crystal; space group; case; functional; remark; result
amorphous InGaZnO4; -; "In atom (bonded to 5 O and 1 H; to 6 O without the defect; 2.22 Å from the defect) at an O vacancy holding two H (charge +2; as one H on metal and a hydroxyl; the missing O was bonded to 3 In and 1 Ga; nearest metals In at 2.1 Å, In at 2.2 Å, Ga at 2.3 Å, In at 2.4 Å and Ga at 3.4 Å)"; r2SCAN; "not checked against measurements; a learned potential made the glass; without the cell's charged background, about 0.2 eV higher per unit of positive charge; with the core hole its sign may differ"; "initial-state In 1s core-level shift (CLS) from the mean In binding energy in the defect-free film 0.28 eV; initial-state ΔBE(In 1s) vs. the same atom without the defect 0.52 eV"
amorphous Si3N4, surface groups: 4.3 NH2/nm² + 4.3 NH/nm²; -; "reaction N-H* + Ru(EtCp)(dmpd) → N-Ru(EtCp)* + Hdmpd (Ru(EtCp)(dmpd) = (2,4-dimethylpentadienyl)(ethylcyclopentadienyl)ruthenium) at a full inhibitor layer of acetylacetone (enol) (bound by Hacac + NH2* → C5H7O2* + NH3; 3.4 per nm²), less one molecule per cell,, surface cell area 1.16 nm²"; optB88-vdW//r2SCAN+rVV10; "not checked against measurements; a higher saddle may lie on the way; from a constrained structure, not a true saddle; its edge-sharing tetrahedra may be unusually reactive; one patch of a glass that a learned potential made; the constraint may raise the top; the slab has a lower form"; "TS energy relative to separated reactants 1.66 eV; transition-state destabilization by the inhibitor (positive if raised), inhibited minus uninhibited surface at their respective best sites 1.60 eV"
hydroxylated monoclinic HfO2(-111), with 2.3 terminal OH and 2.3 bridging OH per nm², after replacing 0.8 OH per nm² by Cl; -; 1.31 nm² cell; r2SCAN+rVV10; -; number of back bonds broken in the simulation cell 0.0
atomic O on the Ru(0001) surface; -; 1.7 O atoms/nm², most stable site; rev-vdW-DF2; -; "h_O above the clean-surface top atomic plane 1.20 Å; closest oxygen–ruthenium contact distance 2.00 Å; Bader charge on O -0.84 e"
wurtzite AlN; P63mc; scandium–hydrogen complex (Sc_Al–H_i), q = -1, point group Cs; r2SCAN; -; "⟨d(H–Al)⟩ over 2 Al neighbors of the defect H 1.775 Å; net μ_spin 0 μB"
an extra Ca atom in hydrogenated amorphous silicon carbide (SiC:H) with 42% H; -; charge 0, mean over cells; HSE06 on r2SCAN geometries; "not checked against measurements; the glass is a bond-switching model; a lower path may be missing"; activation barrier for moving 10 Å from the ground-state site 2.77 eV
dissociation of H from adsorbed BHOC(CH3)(CHC(CH3)(O)), leaving BOC(CH3)(CHC(CH3)(O))* with H* also adsorbed, at Mo(321); -; -; optB88-vdW//rev-vdW-DF2; not checked against measurements; reaction energy with each species adsorbed separately -0.24 eV
a-SiO2 slab with 4.1 surface OH per nm²; -; "reaction O-H* + MoO2Cl2 → O-MoO2Cl* + HCl at a full inhibitor layer of dichlorodimethylsilane (bound by SiMe2Cl2 + H* → SiC2H6Cl* + HCl; 2.8 per nm²), surface cell area 1.45 nm²"; ωB97M-V//r2SCAN+rVV10; "not checked against measurements; one patch of a glass that a learned potential made; the slab has a lower form"; "TS energy relative to separated reactants 0.47 eV; activation energy from the adsorbed state 0.94 eV; adsorbed-product state energy with respect to the isolated reactants 0.15 eV; reaction energy to the fully separated products, referenced to the separated reactants 0.19 eV"
surface decomposition of SiH2I* to SiH2* + I* on the Si termination of CoSi2(111); -; -; optB88-vdW//rev-vdW-DF2; the same calculation in rev-vdW-DF2 missed its lab check; reaction barrier measured from the adsorbed reactant 0.09 eV
polar orthorhombic (Pca21) Hf0.5Zr0.5O2 with Ga on 6.25% of the cation sites and compensating vacancies on 1.56% of the O sites; -; (001) film at 0% biaxial strain, one quasi-random Hf15Zr15Ga2O63 cell, uniform polarization reversal with oxygen crossing the cation planes, through Pbcm; LDA; "the same calculation in r2SCAN+rVV10 missed its lab check; real films switch at far lower fields"; "intrinsic Ec from the steepest slope of the path (forward) 17.1 MV/cm; Ec,int from the path's maximum slope, backward direction 15.3 MV/cm"
BCl3 adsorbed on bare Si(100), with buckled dimers (p(2×2)); -; coverage 0.85 per nm², reacted: split into BCl2 (on Si) and Cl (on Si), 1 B-Cl bond opened; HSE06-D3//r2SCAN+rVV10; "the same calculation in r2SCAN+rVV10 missed its lab check; other products may be lower"; reactive adsorption energy relative to the gas-phase molecule (negative = exothermic) -2.45 eV
pristine TiN(100); -; inhibitor layer of ethanol (bound by EtOH → C2H5O* + ½ H2), surface cell area 1.78 nm²; optB88-vdW//r2SCAN+rVV10; r2SCAN+rVV10 missed its lab check on layers' densities and losses; "reaction energy per additional molecule on increasing the coverage from 0 to 0.6 nm⁻² -1.38 eV; reaction energy per additional molecule on increasing the coverage from 0.6 to 1.1 nm⁻² -1.50 eV; reaction energy per additional molecule on increasing the coverage from 1.1 to 2.2 nm⁻² -1.54 eV; reaction energy per additional molecule on increasing the coverage from 2.2 to 2.8 nm⁻² -1.53 eV; reaction energy per additional molecule on increasing the coverage from 2.8 to 3.9 nm⁻² -1.64 eV; reaction energy per additional molecule on increasing the coverage from 3.9 to 4.5 nm⁻² -1.63 eV"